Simulation summary

Mg6SSe2Te3 (Pm), (100) in-plane biaxial strain of +2.4%
functional: DFT (r2SCAN)
static k value: 7.4

LuNi4Sn (F-43m)
functional: DFT (r2SCAN)
electron-phonon interaction constant lambda: 0.263
mean free path of electrons at room temperature: 4.234 nm

Ca4Po3Te (Pm-3m)
functional: DFT-LDA
longitudinal wave velocity of the polycrystalline aggregate: 3.581 km/s
transverse sound velocity vt of the polycrystalline aggregate: 2.119 km/s
elastic Debye temperature θD: 220.3 K

Ca4Au2AsP (P2/m)
functional: hybrid DFT (HSE06)
density: 4.929 g cm⁻³
mean nearest-neighbour distance: 2.947 Å
a: 7.259 Å
b lattice parameter: 4.341 Å
unit-cell edge length c: 7.521 Å
∠(a, c) of the conventional cell: 110.2 °

InAl3AsSb3 (R3m)
functional: DFT (PBEsol)
transverse sound velocity vt of the polycrystalline aggregate: 2.488 km/s
elastic Debye temperature θD: 268.9 K

Sn2PtS3Se3 (Cm)
functional: DFT-LDA
remark: doubtful: it relaxed to a cell whose proportions differ from the given one's by over 8%
V/N: 21.6 Å3/atom

Y3Zr3Sb2As4 (P-1)
functional: HSE12
V/N: 23.5 Å3/atom

sodium nickel oxide (NaNiO2) (P2_1/c)
functional: WC
magnetic moment: 0.25 μB per atom

ZrAuCu2 (Pmm2)
functional: EAM (force field)
remark: doubtful: it relaxed to a cell whose proportions differ from the given one's by over 8%; without LO-TO splitting
highest Γ-point phonon frequency: 205 cm^-1

zinc telluride (ZnTe) (P6_422)
functional: rVV10
theoretical E_gap: 0.29 eV
observed: ZnTe (cubic, F-43m): band gap 2.28 eV (300 K, direct)

In2Te (C2/m)
functional: DFT-LDA
remark: doubtful
V/N: 28.7 Å3/atom

LiHf2N3 (P-3m1)
functional: mBEEF
theoretical E_gap: 2.35 eV

Pt3AuZn4 (P4/mmm)
functional: HISS+SOC
theoretical E_gap: 0.00 eV

Ag2TlPBr6 (R-3)
functional: hybrid DFT (HSE06)
theoretical direct gap Eg,dir: 2.630 eV

SnSiAs2 (I-42d)
functional: DFT-LDA
remark: doubtful: the cell is unstable against strain in DFT
elastic constant C11: 111.6 GPa
elastic constant C12: 67.47 GPa
elastic constant C13: 39.31 GPa
elastic constant C33: 40.15 GPa
elastic constant C44: 19.25 GPa

CaHfNi2 (P4/mmm)
functional: DFT (r2SCAN)
basal-plane resistivity scaling figure of merit (ρ0λ): 10.95 10⁻¹⁶ Ω m²
ρλ along the c-axis: 14.78 10⁻¹⁶ Ω m²